First-principles data

| formula | symmetry | system | method | remark | result |
|---|---|---|---|---|---|
| amorphous SiO2 film surface with an areal OH density of 4.1/nm² | - | inhibitor layer of (dimethylamino)trimethylsilane (bound by SiMe3(NMe2) + H* → SiC3H9* + C2H7N), 1.45 nm² supercell | rev-vdW-DF2//r2SCAN+rVV10 | r2SCAN+rVV10 missed its lab check on layers' densities and losses; one patch of a glass that a learned potential made; the slab has a lower form | saturation density of molecules, until sites are exhausted or further molecules bind over 0.5 eV more weakly than the first 2.8 molecules per nm² |
| bare (0001)-oriented ruthenium surface | - | C atom (bonded to 2 H, C and Ga, and to Ru of the surface; one of 3 alike) of intact adsorbed GaEt3, adsorption density 0.99 nm⁻² | r2SCAN on r2SCAN+rVV10 geometries | at best metastable, as a reacted form is lower | ground-state Bader charge of C -0.38 e; atoms-in-molecules (AIM) charge on C with the core vacancy present and its charge counted -1.17 e; screening electrons gained by the adsorbate with the core hole (Bader count, which overstates charge transfer) 0.59 |
| am-InGaZnO4 with a surface OH concentration of 6.9 per nm² | - | surface O atom (bonded to H and Ga, and to Zr of the adsorbate; 0.9 Å below the adsorbate-free surface's top heavy atom) beside intact adsorbed Zr(NMe2)4, adsorption density 0.86 nm⁻² | HSE06 ΔSCF on r2SCAN+rVV10 geometries | its lab check passed, but had no case like this; one small patch, and a learned potential made the glass; the surface is metastable, as it has a lower form; at best metastable, as a reacted form is lower | O 1s XPS binding energy referred to the vacuum level of the surface before adsorption and calibrated to a single measured peak 536.22 eV; ΔEB(O 1s) relative to the substrate line 1.68 eV |
| alpha-Al2O3 | R-3c | oxygen divacancy (V_{O}–V_{O}), charge -1, spin 1/2, about Ci symmetry, nucleus: Al with 5 O at 1.88 to 1.98 Å, 2.86 Å from the atom with the most spin, mean of 2 alike | r2SCAN on HSE06 geometries | the sign means little, as η is near 1 | ²⁷Al CQ -3.74 MHz |
| gas-phase reaction Si(CH3)3(OH) → Si(CH3)2(OH) + CH3 | - | - | a collision-limit estimate on ωB97M-V//PBE0-D3(BJ) with Lindemann falloff | not checked against measurements | log10 of the upper-bound rate coefficient in s⁻¹ (300 °C, 100 Pa N2 buffer gas) -17.6 |
| Si-O bond breaking by HF(aq) in SiO2 modeled as a Si(OSiH3)(OH)2-OSiH3 cluster | - | 2 additional explicit water molecules, 1 M etchant, associative mechanism | ωB97M-V/SMD//B3LYP-D4 | this method missed its lab check | free energy of the pre-reaction complex with respect to the isolated reactants at 25 °C 24.6 kJ mol⁻¹; Gibbs energy change at 25 °C on going from the separated reactants to transition state 1 (Si-F formation accompanied by 2 H transfers) 65.0 kJ mol⁻¹; free-energy difference at 25 °C (first intermediate, an adduct, minus separated reactants) 49.3 kJ mol⁻¹; G_rel of intermediate 2 (adduct, 25 °C, reference: reactants at infinite separation) 41.6 kJ mol⁻¹; ΔG(TS3, Si–O cleavage) vs. separated reactants at 25 °C 43.3 kJ mol⁻¹; free energy of the product complex with respect to the isolated reactants at 25 °C 14.5 kJ mol⁻¹ |
| MoOI3* → MoOI2* + I* on Mo(110) precovered with 14.3 Si/nm² | - | surface cell area 1.12 nm² | harmonic transition-state theory on r2SCAN+rVV10//rev-vdW-DF2 | the same calculation in rev-vdW-DF2 missed its lab check on clean surfaces' barriers; the surface itself rearranges | log10 of the reverse rate constant in s⁻¹ at 300 °C, per site at unit coverages 6.8 |
| rutile TiO2 | - | (101) film strained 50% of the way to the lattice of WO2, space group P1, the ideal rutile cell's axes | PBEsol on r2SCAN+rVV10 geometries | not checked against measurements; its symmetry isn't settled | ⟨Z*aa⟩ of Ti 5.67 e; mean Ti BEC along b 5.90 e; average c-axis Born charge of titanium 7.55 e; ⟨Z*aa⟩ of O -2.84 e; mean O BEC along b -2.95 e; average c-axis Born charge of oxygen -3.78 e |
| an isolated pair of neutral Ni and Mo atoms | - | lowest electronic state found | scalar-relativistic r2SCAN | - | gap from the lowest to the next electron configuration found with the atoms 1.5 Å apart 0.34 eV; gap from the lowest to the next electron configuration found with the atoms 1.6 Å apart 0.23 eV; gap from the lowest to the next electron configuration found with the atoms 1.8 Å apart 0.05 eV; gap from the lowest to the next electron configuration found with the atoms 2 Å apart 0.05 eV; gap from the lowest to the next electron configuration found with the atoms 2.2 Å apart 0.01 eV |
| initially bare Si(111), with adatoms and rest atoms (2×2), after adsorbing 5.2 H per nm² | - | 1.53 nm² cell | r2SCAN+rVV10 | a rebuilt layer, which a real surface needn't reach; this method missed its lab check on level shifts | valence band edge of the slab, referenced to the vacuum level -5.01 eV; E_LUMO − E_vac of the slab -3.90 eV |
| gaseous PF3 | - | name: phosphorus trifluoride | binary-encounter-Bethe (BEB) theory on Hartree-Fock orbitals with an ωB97M-V threshold | not checked against measurements | electron-impact TICS at 15 eV 0.210 Å²; electron-impact TICS at 20 eV 0.623 Å²; electron-impact TICS at 30 eV 2.16 Å²; electron-impact TICS at 50 eV 3.99 Å²; electron-impact TICS at 70 eV 4.79 Å²; electron-impact TICS at 100 eV 5.16 Å² |
| bare amorphous HfO2 surface | - | etch step Br2(g) → Br (on 1 Hf) + Br (on 2 Hf and 1 O) (Br2 breaking its Br-Br bond), 1.19 nm² surface cell | RPBE//r2SCAN+rVV10 | not checked against measurements; one patch of a glass that a learned potential made | energy change from the separated reactants to the product 0.16 eV |